Computed values

When ZnEuGe (0001) in P6$_{3}$/mmc, hexagonal (outermost layer ZnGe, subsurface Eu and, on the other side, outermost layer Eu, subsurface ZnGe) is calculated with DFT (r2SCAN), the surface energy averaged over both terminations is 1.14 J/m2 and the half the trace of the mean surface stress tensor (tensile positive) is -0.1 N/m.
We ran hybrid DFT (HSE06) on a complex of a carbon-for-nitrogen substitution and a silicon-for-gallium substitution in wurtzite GaN in P6$_{3}$mc, hexagonal and found that its net spin moment at charge +1 is 1 μ_B and its net spin moment at charge 0 is 0 μ_B.
When Ga$_{2}$MnMgO$_{6}$ (10$\bar{1}$7) in R3, rhombohedral (outermost layer O, subsurface Mg (out of MgGa), O and Mn and, on the other side, outermost layer O, subsurface Ga (out of MgGa), O and GaO) is calculated with r2SCAN+U, the surface energy averaged over both terminations is 1.40 J/m2, the E − E$_{VBM}$ of occupied surface states is 1.17 eV, the depth of empty surface states below the conduction band minimum is 0.51 eV and the half the trace of the mean surface stress tensor (tensile positive) is 0.9 N/m.
When a random alloy of (In$_{x}$Lu$_{1-x}$)$_{2}$O$_{3}$ (x = 0.375) in Ia$\bar{3}$, cubic is calculated with hybrid DFT (HSE06), the theoretical E$_{gap}$ is 4.11 eV.